DFT results

Formula  Symmetry  Case  Method  Remark  Result
ZrTiVN3  P3m1  -  LAK  -  density of states within about 0.4 eV of the Fermi level 0.548 states/eV per atom
Hf4AuSnN2  P-6m2, no. 187  (11-20) slab, 4.8 Å slab  DFT (r2SCAN)  -  density of states within about 0.2 eV of the Fermi level 0.581 states/eV per atom
PdAl6Ge2  P31m  neutral Ge vacancy, 27-atom cell, from the pure elements  hybrid DFT (HSE06)  doubtful: it includes the strain energy of another functional's geometry  formation energy 0.55 eV
Ti2NbRu6Al3  P-3m1  neutral Al-on-Ti antisite, 36-atom cell, from the pure elements  MACE-MPA-0 (machine-learned potential)  -  formation energy 0.51 eV
ZrZn2Sb  I-4m2, no. 119  (100) slab, 7.9 Å slab  vdW-DF3-opt2  doubtful: it includes the strain energy of another functional's geometry  surface energy 1.35 J/m2
HfZr2N3  P-6m2, no. 187  neutral nitrogen interstitial (N(i)), simulation box of 48 atoms  DFT (r2SCAN)  -  largest shift of a host atom 0.668 Å
W3Mo2S7Se3  Cm, no. 8  sheet, 2L  optB88-vdW  doubtful  electron affinity 3.83 eV
orthorhombic PdSe2  -  substitutional rhenium on the palladium site (RePd), 1-in-8 replacement  MS1  -  calculated gap between filled and empty levels 0.000 eV
Co2Pd3Ni  P3m1, no. 156  -  PET-OMat-S (machine-learned potential)  -  volume 13.3 Å³/atom
Fe2AlGe  Fm-3m, no. 225  substitutional chromium on the iron site (CrFe), 1-in-16 replacement  TM  -  density of states within about 0.4 eV of the Fermi level 0.787 states/eV per atom; spin polarisation near the Fermi level -5.16 %; largest spin moment on one atom 2.289 μB
Hf5Zr2N2  C2/m, no. 12  -  DFT (PBEsol)  -  density of states within about 0.4 eV of the Fermi level 0.857 states/eV per atom
Ti8Ta6Al  R-3, no. 148  (10-11) slab, 11.8 Å slab  hybrid DFT (HSE06)  -  density of states within about 0.2 eV of the Fermi level 0.706 states/eV per atom
RbKSe5  Cm, no. 8  (010) slab, 16.8 Å slab  DFT (LDA)  doubtful: the cells may differ in a second way, such as a distortion that only some of them made, so their differences needn't come from the stated change  electron affinity 3.56 eV
LiSr2AgO4  P4/mmm, no. 123  neutral vacancy on the silver sublattice (VAg), simulation box of 32 atoms  DFT (r2SCAN)  -  mean outward shift of the defect site's first shell of neighbours 0.060 Å; largest shift of a host atom 0.060 Å
Ca4BiTe2I  I4/mmm, no. 139  substitutional silicon on the bismuth site (SiBi), 1-in-4 replacement  DFT (r2SCAN)  -  net spin moment of the cell 1 μB
Ta2Cu3  I4/mmm, no. 139  substitutional nickel on the copper site (NiCu) (next to 8 Cu and 4 Ta), 1-in-15 replacement  DFT (r2SCAN)  -  density of states within about 0.4 eV of the Fermi level 0.758 states/eV per atom
Cr4ZnC2P  P-6m2, no. 187  -  hybrid DFT (HSE06)  -  density of states within about 0.4 eV of the Fermi level 0.497 states/eV per atom
ε-Cu3Sn  Pmmn, no. 59  (001) slab, 14.3 Å slab  DFT (r2SCAN)  -  mean distance to the nearest neighbour 2.592 Å; distance between the film's outermost nuclei 13.10 Å; shortest distance between two atoms 2.478 Å
Ca2PtGe3  P6/mmm, no. 191  substitutional lanthanum on the calcium site (LaCa) (next to 8 Ge and 4 Pt), 1-in-8 replacement  r2SCAN+SOC  doubtful: it includes the strain energy of another functional's geometry  substitution energy -0.65 eV
Ba2LaRuO6  R-3, no. 148  substitutional titanium on the barium site (TiBa), 1-in-8 replacement  DFT (PBEsol)  not the ground state  net spin moment of the cell 10 μB; largest spin moment on one atom 1.377 μB
ScZnCrO4  Imma, no. 74  neutral vacancy on the zinc sublattice (VZn), simulation box of 28 atoms  DSH  -  calculated widest gap near the Fermi level 2.006 eV; net spin moment of the cell 0.000 μB; largest spin moment on one atom 2.591 μB
LiYbPb  P-6m2, no. 187  (11-20) slab, 4.8 Å slab  MACE-MPA-0 (machine-learned potential)  -  surface energy 0.65 J/m2
SrPb3Cu2O6  C2  -  hybrid DFT (HSE06)  doubtful  magnetic moment 0.00 μB/atom
Sc2RuNi  Fm-3m  (110) surface, 6.7 Å film  DFT (r2SCAN)  -  mean distance to the nearest neighbour 2.674 Å; distance between the film's outermost nuclei 4.537 Å; shortest distance between two atoms 2.597 Å